{"compound": "slab model of the monoclinic HfO2 (-101) surface (P21/c, free-standing, 4 cation layers)", "system": "without adsorbed species", "method": "PBEsol on r²SCAN+rVV10 geometries", "remark": "not checked against measurements; the film left that phase as it relaxed, and what it became depends on the search", "excess energy per surface area (mean of both faces, relative to the crystal) [J/m²]": 1.397, "energy relative to the bulk monoclinic (P21/c) phase [meV per cation]": 756.2, "magnitude of the difference between its faces' vacuum levels [eV]": 0.00}
{"compound": "unsupported 8-cation-layer (111) slab cleaved from ferroelectric o-Hf0.5Zr0.5O2 (Pca21)", "system": "polar axis along c, alternating Hf and Zr planes, 4 H2O adsorbed per 45 Å² surface cell on each side", "method": "r²SCAN on r²SCAN+rVV10 geometries", "remark": "not checked against measurements; includes the effect of the field from its faces' net charge", "excess energy per surface area (mean of both faces, relative to the crystal and free H2O at 0 K) [J/m²]": -0.131, "energy relative to the bulk monoclinic (P21/c) phase and free H2O at 0 K [meV per cation]": 31.5}
{"compound": "a free-standing (100) film of 4 cation layers cut from cubic (Fm-3m) ZrO2", "system": "bare", "method": "HSE06 on r²SCAN+rVV10 geometries", "remark": "not checked against measurements; the film left that phase as it relaxed, and what it became depends on the search", "excess energy per surface area (mean of both faces, relative to the crystal) [J/m²]": 1.074, "energy relative to the bulk monoclinic (P21/c) phase [meV per cation]": 602.3, "magnitude of the difference between its faces' vacuum levels [eV]": 0.00}